Relaxed structures from a DFT study of a vacancy of Ga next to interstitial H in GaAs (F-43m)

They can include metastable forms, forms that only their symmetry keeps from distorting, and reference structures, such as a clean host or a free molecule. Many lattices were held, and may come from another functional. Learned potentials proposed many of the starting structures, and made any amorphous part.

A supercell with the defect (32 As, 31 Ga and 1 H atoms, charge -2), relaxed in r2SCAN:
64
Lattice="0 0 -11.3358 11.3362 0 0 0 -11.3362 0" pbc="T T T"
Ga 11.32 -11.323 -11.316
Ga 8.507 -8.5 -11.327
Ga 5.685 -5.675 -11.319
Ga 11.335 -5.662 -11.323
Ga 2.815 -2.852 -11.33
Ga 8.506 -2.848 -11.323
As 1.407 -9.905 -9.912
As 7.09 -9.932 -9.913
As 4.254 -7.097 -9.93
As 9.923 -7.088 -9.898
As 1.416 -4.259 -9.894
As 7.113 -4.276 -9.891
As 4.252 -1.434 -9.922
As 9.934 -1.438 -9.9
Ga 5.676 -8.5 -8.497
Ga 2.779 -5.762 -8.471
Ga 5.68 -2.848 -8.498
Ga 2.828 -0.001 -8.514
Ga 8.516 -0.006 -8.487
Ga 0.072 -8.434 -8.439
Ga 8.584 -5.613 -8.42
Ga 11.252 -2.925 -8.433
As 4.248 -9.922 -7.088
As 9.919 -9.889 -7.085
As 7.106 -7.088 -7.081
As 4.241 -4.278 -7.109
As 1.39 -1.42 -7.108
As 7.105 -1.439 -7.07
As 1.279 -6.926 -6.974
As 10.094 -4.437 -6.911
Ga 2.756 -8.441 -5.785
Ga 8.572 -2.926 -5.752
Ga 5.688 -11.324 -5.685
Ga 11.332 -11.317 -5.671
Ga 5.681 -5.663 -5.669
Ga 2.868 -2.79 -5.714
Ga 8.565 -8.434 -5.596
H 0.624 -4.935 -5.044
As 10.03 -6.925 -4.389
As 1.398 -9.874 -4.27
As 7.092 -9.905 -4.261
As 4.232 -7.102 -4.289
As 7.11 -4.259 -4.252
As 4.266 -1.396 -4.257
As 9.896 -1.42 -4.278
As 1.524 -4.122 -4.144
Ga 2.8 -11.313 -2.867
Ga 5.653 -8.5 -2.85
Ga 11.219 -8.441 -2.912
Ga 8.533 -5.763 -2.889
Ga 5.674 -2.852 -2.853
Ga 2.853 -5.71 -2.815
Ga 11.29 -2.79 -2.8
Ga 8.49 -0.001 -2.84
As 4.237 -9.927 -1.431
As 9.916 -9.922 -1.42
As 1.378 -7.102 -1.436
As 7.074 -7.097 -1.414
As 4.261 -4.264 -1.408
As 9.895 -4.278 -1.427
As 1.411 -1.397 -1.402
As 7.082 -1.434 -1.415
Ga 2.818 -8.499 -0.015
Ga 5.662 -0.004 -0.006

A supercell with the defect (32 As, 31 Ga and 1 H atoms, charge -2), relaxed in HSE06:
64
Lattice="0 0 -11.3358 11.3362 0 0 0 -11.3362 0" pbc="T T T"
Ga 11.323 -11.324 -11.314
Ga 8.506 -8.5 -11.33
Ga -0.001 -5.664 -11.325
Ga 5.686 -5.673 -11.318
Ga 2.816 -2.852 -11.329
Ga 8.506 -2.847 -11.324
As 1.408 -9.903 -9.909
As 7.088 -9.93 -9.915
As 4.252 -7.094 -9.929
As 9.921 -7.088 -9.901
As 1.416 -4.259 -9.895
As 7.115 -4.274 -9.889
As 4.252 -1.433 -9.922
As 9.934 -1.437 -9.9
Ga 5.674 -8.5 -8.498
Ga 2.777 -5.762 -8.466
Ga 5.68 -2.846 -8.498
Ga 2.829 -0.002 -8.511
Ga 8.516 -0.004 -8.488
Ga 0.071 -8.432 -8.438
Ga 8.587 -5.616 -8.417
Ga 11.249 -2.931 -8.431
As 4.248 -9.922 -7.087
As 9.919 -9.889 -7.085
As 7.103 -7.088 -7.082
As 4.241 -4.277 -7.109
As 1.388 -1.422 -7.109
As 7.105 -1.437 -7.07
As 1.269 -6.918 -6.967
As 10.102 -4.448 -6.903
Ga 2.751 -8.441 -5.787
Ga 8.573 -2.931 -5.755
Ga 5.69 -11.324 -5.681
Ga 11.333 -11.319 -5.672
Ga 5.679 -5.664 -5.668
Ga 2.869 -2.79 -5.712
Ga 8.566 -8.432 -5.597
H 0.62 -4.938 -5.048
As 10.037 -6.919 -4.399
As 1.397 -9.874 -4.271
As 7.095 -9.903 -4.26
As 4.231 -7.104 -4.29
As 7.11 -4.259 -4.253
As 4.267 -1.396 -4.255
As 9.895 -1.422 -4.28
As 1.521 -4.123 -4.147
Ga 2.801 -11.313 -2.868
Ga 11.217 -8.441 -2.917
Ga 8.538 -5.763 -2.891
Ga 5.675 -2.852 -2.852
Ga 5.654 -8.499 -2.849
Ga 2.852 -5.71 -2.816
Ga 11.292 -2.79 -2.799
Ga 8.493 -0.002 -2.839
As 4.237 -9.927 -1.431
As 9.917 -9.922 -1.42
As 1.378 -7.105 -1.437
As 7.075 -7.094 -1.416
As 4.259 -4.264 -1.409
As 9.895 -4.277 -1.427
As 1.413 -1.396 -1.402
As 7.082 -1.433 -1.416
Ga 2.819 -8.499 -0.014
Ga 5.663 -0.003 -0.005

A supercell with the defect (32 As, 31 Ga and 1 H atoms, charge -2), relaxed in PBEsol:
64
Lattice="0 0 -11.3358 11.3362 0 0 0 -11.3362 0" pbc="T T T"
Ga 11.322 -11.321 -11.309
Ga 8.505 -8.503 -11.333
Ga 0 -5.662 -11.324
Ga 5.687 -5.671 -11.317
Ga 2.817 -2.85 -11.332
Ga 8.508 -2.847 -11.321
As 1.409 -9.899 -9.905
As 7.092 -9.933 -9.913
As 4.251 -7.095 -9.929
As 9.922 -7.092 -9.902
As 1.418 -4.258 -9.893
As 7.122 -4.279 -9.882
As 4.255 -1.435 -9.921
As 9.941 -1.448 -9.889
Ga 5.672 -8.504 -8.5
Ga 2.776 -5.764 -8.467
Ga 5.683 -2.847 -8.496
Ga 2.829 -0.005 -8.512
Ga 8.517 -0.01 -8.487
Ga 0.071 -8.429 -8.435
Ga 8.594 -5.625 -8.41
Ga 11.251 -2.947 -8.417
As 4.244 -9.922 -7.086
As 9.919 -9.888 -7.085
As 7.102 -7.092 -7.082
As 4.24 -4.279 -7.11
As 1.385 -1.423 -7.11
As 7.115 -1.448 -7.063
As 1.244 -6.89 -6.958
As 10.134 -4.496 -6.871
Ga 2.742 -8.432 -5.798
Ga 8.588 -2.948 -5.754
Ga 5.696 -11.322 -5.682
Ga 11.334 -11.317 -5.67
Ga 5.68 -5.663 -5.667
Ga 2.871 -2.786 -5.713
Ga 8.569 -8.429 -5.596
H 0.584 -4.913 -5.083
As 10.046 -6.89 -4.424
As 1.394 -9.865 -4.274
As 7.099 -9.899 -4.258
As 4.227 -7.106 -4.296
As 7.111 -4.258 -4.25
As 4.269 -1.393 -4.256
As 9.894 -1.423 -4.283
As 1.517 -4.118 -4.15
Ga 2.797 -11.31 -2.871
Ga 5.65 -8.498 -2.851
Ga 11.207 -8.431 -2.927
Ga 8.537 -5.764 -2.892
Ga 5.672 -2.851 -2.852
Ga 2.846 -5.713 -2.822
Ga 11.29 -2.786 -2.796
Ga 8.492 -0.005 -2.839
As 4.236 -9.928 -1.432
As 9.918 -9.922 -1.425
As 1.372 -7.106 -1.441
As 7.075 -7.095 -1.417
As 4.256 -4.266 -1.412
As 9.893 -4.279 -1.428
As 1.412 -1.393 -1.399
As 7.082 -1.435 -1.414
Ga 2.817 -8.498 -0.017
Ga 5.664 -0.002 -0.005

A supercell with the defect (32 As, 31 Ga and 1 H atoms, charge -2), relaxed in RPBE:
64
Lattice="0 0 -11.3358 11.3362 0 0 0 -11.3362 0" pbc="T T T"
Ga 11.322 -11.313 -11.306
Ga 0 -5.662 -11.323
Ga 5.691 -5.667 -11.313
Ga 8.51 -2.847 -11.322
As 1.41 -9.892 -9.897
As 7.089 -9.936 -9.914
As 4.248 -7.094 -9.927
As 9.92 -7.096 -9.904
As 1.418 -4.257 -9.891
As 7.128 -4.277 -9.877
As 4.254 -1.44 -9.923
As 9.944 -1.448 -9.888
Ga 5.668 -8.506 -8.5
Ga 2.765 -5.77 -8.46
Ga 5.682 -2.848 -8.494
Ga 2.825 -0.012 -8.514
Ga 8.516 -0.01 -8.488
Ga 0.075 -8.417 -8.425
Ga 8.6 -5.626 -8.404
Ga 11.242 -2.955 -8.412
As 4.234 -9.922 -7.087
As 9.918 -9.885 -7.087
As 7.1 -7.096 -7.083
As 4.238 -4.283 -7.112
As 1.378 -1.426 -7.11
As 7.115 -1.448 -7.061
As 1.222 -6.866 -6.932
As 10.15 -4.514 -6.854
Ga 2.732 -8.425 -5.804
Ga 8.592 -2.956 -5.763
Ga 5.698 -11.313 -5.682
Ga 11.334 -11.313 -5.67
Ga 5.681 -5.662 -5.667
Ga 2.871 -2.786 -5.718
Ga 8.58 -8.418 -5.594
H 0.595 -4.912 -5.073
As 10.073 -6.866 -4.445
As 1.395 -9.861 -4.272
As 7.107 -9.893 -4.259
As 4.228 -7.111 -4.3
As 7.113 -4.257 -4.25
As 4.27 -1.39 -4.258
As 9.894 -1.426 -4.29
As 1.52 -4.121 -4.148
Ga 2.794 -11.312 -2.874
Ga 5.65 -8.5 -2.851
Ga 11.199 -8.425 -2.935
Ga 8.543 -5.77 -2.902
Ga 5.669 -2.853 -2.853
Ga 2.845 -5.725 -2.823
Ga 11.286 -2.787 -2.797
Ga 8.49 -0.012 -2.843
As 4.235 -9.932 -1.433
As 9.917 -9.923 -1.433
As 1.368 -7.111 -1.44
As 7.076 -7.095 -1.419
As 4.254 -4.272 -1.414
As 9.892 -4.283 -1.43
As 1.41 -1.391 -1.398
As 7.081 -1.439 -1.414
Ga 2.818 -8.499 -0.018
Ga 8.503 -8.507 0
Ga 2.815 -2.853 0
Ga 5.662 -0.005 -0.006
